DFT results

compound; space group; case; theory; remark; result; experiment
rocksalt aluminum arsenide; -; -; LDA; -; bulk elastic modulus 86 GPa; AlAs (F-43m): bulk modulus 78.1 GPa
ordered In0.5Al0.5Se0.5Te0.5; No. 156; 2D sheet, 1 layer; PBE0@PBE; doubtful; ionization energy 6.9 eV; -
tantalum pentoxide; No. 65; N atom occupying an O lattice site (site 3 of 3), under +0.8% of biaxial strain in the (001) plane, 10% N; GGA-PBEsol; -; "net spin magnetic moment per cell 1 μ_B; max. atomic spin moment ms 0.495 μ_B"; -
BiInCa2Sr2; No. 25; -; SCAN; doubtful: it includes the strain energy of another functional's geometry; formation energy referenced to the P4mm phases of Ca4InBi and Sr4InBi -0.001 meV per atom; -
silicon diselenide; No. 72; -; PBE+D3(BJ); -; static dielectric constant 7; -
AgBaO2; -; (001) thin film, about 9 Å thick (on the ordered crystal's own axes), with Mg for the outermost Ba; GGA-PBE; -; calculated minimum direct band gap 0.576 eV; -
4H-SnS2; P63mc; sheet, 4 layers; LDA; -; electron effective mass m* 0.33 m_e; -
zincblende cadmium sulfide; No. 216; Cl atom occupying a S lattice site, 1 in 16; PET-OMAD-S (machine-learned potential); -; energy of substitution 0.0 eV; -
ordered AlAs0.5Sb0.5; No. 160; neutral missing Sb atom, 28-atom cell, from the pure elements; LDA; doubtful: it includes the strain energy of another functional's geometry; defect formation enthalpy ΔHf 3.5 eV; -
HfZrS4; C2/m; sheet, 1 layer; r²SCAN+D3(BJ); -; "average nearest-neighbour interatomic distance 2.542 Å; distance between the outermost atomic planes 2.881 Å; lattice parameter along the a axis 3.652 Å; b lattice parameter 6.324 Å"; -
ZrCuSiAs; P4/nmm; (100) surface, 5.5 Å film; r²SCAN; -; WF 4.6 eV; -
PtSnS4; -; 2D sheet; LDA; -; ionization energy 6.3 eV; -